Task: estimate the r2SCAN+D3(BJ) result for SnGe [Pmna].
Answer: average volume per atom 28.3 Å3/atom

Task: estimate the HSEsol result for Rb2NaInI4 [P2/m].
Answer: computed E_gap 3.30 eV

Task: estimate the PET-OMAD-S (machine-learned potential) result for SnZrCl6 [R-3].
Answer: minimum optical phonon frequency ω_min at the Γ point (imaginary modes negative) 51.36 1/cm

Q: What does DFT (PBEsol) give for Sc4As3Te [Cmmm]?
A: The DOS within ~0.4 eV of EF is 0.301 states/eV per atom, the G_VRH is 55.57 GPa, the VRH Young's modulus is 137.6 GPa, the Γ-point frequency of the computational cell's topmost phonon branch is 278.5 1/cm, the Poisson's ratio (Hill) is 0.238 and the longitudinal sound speed in the polycrystalline material is 5.528 km/s.